Calculated properties

Crystal & Space group & System & Method & Result \\
\hline
MgHgS2 & P-4m2 & -1% biaxial strain parallel to (001) & GGA-PBEsol & ΔE vs. the undeformed cell 0.729 meV/atom; mean biaxial stress (tension positive) -0.476 GPa \\
zinc-blende boron nitride & - & +3% biaxial strain parallel to (001), zero out-of-plane strain & GFN1-xTB (tight binding) & ΔE vs. the undeformed cell 29.81 meV/atom; mean biaxial stress (tension positive) 25.45 GPa \\
ScInN2 & R3m & +2.25% uniaxial strain along [11-20], other dimensions held & GGA-PBEsol & ΔE vs. the undeformed cell 4.901 meV/atom; tension-positive uniaxial stress 4.973 GPa \\
AlSb (aluminium antimonide) & - & uniaxial [001] strain of +1.5% & PET-OMat-S (machine-learned potential) & ΔE vs. the undeformed cell 1.167 meV/atom; tension-positive uniaxial stress 0.815 GPa \\